{"formula": "H₂S on the (101) surface of α-cristobalite SiO₂ carrying 4.9 Si–CH₃ groups per nm²", "case": "non-dissociative adsorption, θ = 0.61 nm⁻²", "xc": "r²SCAN+rVV10", "surface distortion energy [eV]": 0.01, "molecular deformation energy on adsorption [eV]": 0.00, "interaction energy between the distorted adsorbate and distorted surface [eV]": -0.24, "E_ads,nl (nonlocal dispersion part of the adsorption energy) [eV]": -0.11, "zero-point vibrational energy difference upon adsorption [eV]": 0.04, "top harmonic vibrational wavenumber of the adsorbate [1/cm]": 2704}